Simulation summary

r²SCAN+rVV10 run on gallium sesquitelluride (Cc), neutral Ga monovacancy, Ga-rich finished: formation enthalpy = 1.95 eV
r2SCAN run on GaHf3C2 (P63/mmc), neutral Ga monovacancy, Ga-rich finished: formation enthalpy = 2.86 eV